Simulation summary

formula & space group & system & functional & remark & substitution energy E$_{sub}$ [eV] \\
\hline
Cd3HgS3Se & Cm & In substituting for Hg, 1 in 4 & DFT-LDA & doubtful: it includes the strain energy of another functional's geometry & -0.15 \\
ordered Cd$_{0.75}$Zn$_{0.25}$S & P3m1 & manganese-on-zinc substitution (site 1 of 2), 1 in every 6 substituted & PET-OMat-S (machine-learned potential) & - & 0.33 \\
titanium selenide Ti$_3$Se$_4$ & P6$_3$/m & molybdenum-on-titanium substitution, 1 in every 12 substituted & PET-MAD-S 1.6 (machine-learned potential) & - & 2.15 \\
NiAs-type SeTi & - & bismuth-on-titanium substitution, 1 in every 18 substituted & DFT-LDA & doubtful: it includes the strain energy of another functional's geometry & 5.25 \\